| Compound | Space group | Functional | Remark | Formation enthalpy [eV per atom] |
|---|---|---|---|---|
| rhombohedral intermetallic Ti₃Ru₄Ir | R3̄m | hybrid DFT (HSE06) | doubtful: it includes the strain energy of another functional's geometry | -0.6 |
| tetragonal intermetallic Ca₆AgAuIn₄ | I4/mmm | DFT-PBEsol | - | -0.5 |